compound & method & remark & result & experiment \\
\hline
cubic Gd$_{2}$O$_{3}$(110) covered by bcc Nb(110) & r²SCAN+rVV10 with HSE06 band edges & this method failed a lab check: a barrier's change between two metals on one substrate; 4f levels left out & electron Schottky barrier 1.14 eV; hole Schottky barrier 4.25 eV & - \\
amorphous Be0.6Nb0.4O1.6 on GaN & r²SCAN with hybrid band edges & a learned potential made the glass; this method failed a lab check: barrier for electrons & conduction-edge offset (Be$_{0.6}$Nb$_{0.4}$O$_{1.6}$ relative to GaN) 1.313 eV & - \\
Y$_{2}$C/GaN(000$\bar{1}$) Schottky junction & r²SCAN with HSE06 band edges & this method failed its lab check & electron Schottky barrier 0.54 eV; hole Schottky barrier 2.61 eV & - \\
monolayer MoSe2 on Ir(100) & r²SCAN+rVV10 with HSE06 band edges & this method failed a lab check: a barrier's change between two contacts, against spectra & electron Schottky barrier 0.938 eV; hole Schottky barrier 0.867 eV & - \\
RhSi/Si(110) Schottky junction, with Cl segregated at the interface & r²SCAN with HSE06 band edges & this method failed its lab check & electron Schottky barrier 0.48 eV; hole Schottky barrier 0.64 eV & - \\
Pm-3m HoTl(110) on Pca21 ZrO2(110) & r²SCAN+rVV10 with HSE06 band edges & this method failed a lab check: a barrier's change between two metals on one substrate; 4f levels left out & electron Schottky barrier 0.90 eV; hole Schottky barrier 4.60 eV & - \\
film of Pt(111) on BaO-terminated BaZrO$_{3}$(001) & r²SCAN+rVV10 with HSE06 band edges & - & electron Schottky barrier 2.81 eV & - \\
Ti$_{2}$Ga/CdZnTe$_{2}$(001) Schottky junction & r²SCAN with HSE06 band edges & this method failed its lab check & electron Schottky barrier 0.69 eV; hole Schottky barrier 0.79 eV & - \\
Y$_{2}$In/SiGe(001) Schottky junction & r²SCAN with HSE06 band edges & this method failed its lab check & electron Schottky barrier 0.33 eV; hole Schottky barrier 0.70 eV & - \\
Zn on Si(001) & r²SCAN with HSE06 band edges & - & electron Schottky barrier 0.55 eV; hole Schottky barrier 0.56 eV & Zn on Si: Schottky barrier for electrons = 0.75 eV ((111) face, n-type, polycrystalline contact, C-V), Schottky barrier for holes = 0.5 eV (p-type) \\
single-layer WSSe (Se side down) supported on Sn(101) & r²SCAN+rVV10 with HSE06 band edges & this method failed a lab check: a barrier's change between two contacts, against spectra & electron Schottky barrier 1.105 eV; hole Schottky barrier 0.825 eV & - \\
WB on AlSb(110) & r²SCAN with HSE06 band edges & this method failed its lab check & electron Schottky barrier 0.69 eV; hole Schottky barrier 0.88 eV & - \\
PdBi$_{2}$/diamond(001) Schottky junction & r²SCAN with HSE06 band edges & this method failed its lab check & electron Schottky barrier 4.26 eV; hole Schottky barrier 1.03 eV & - \\
Au/AlGaSb$_{2}$(110) Schottky junction & r²SCAN with HSE06 band edges & this method failed a lab check: a barrier's change between two contacts on one III–V crystal; this method failed a lab check: a barrier's change between two nitrides or other such compounds on Si or Ge & electron Schottky barrier 0.56 eV; hole Schottky barrier 0.28 eV & - \\
amorphous Ho0.7Ti0.3O1.2N0.3 on GaN & r²SCAN with hybrid band edges & a learned potential made the glass; this method failed a lab check: barrier for electrons; 4f levels left out & conduction-edge offset (Ho$_{0.7}$Ti$_{0.3}$O$_{1.2}$N$_{0.3}$ relative to GaN) 0.965 eV & - \\
amorphous Hf0.8Mg0.2O1.8 on 4H-SiC & r²SCAN with hybrid band edges & a learned potential made the glass; this method failed a lab check: barrier for electrons & conduction-edge offset (Hf$_{0.8}$Mg$_{0.2}$O$_{1.8}$ relative to 4H-SiC) 0.843 eV & - \\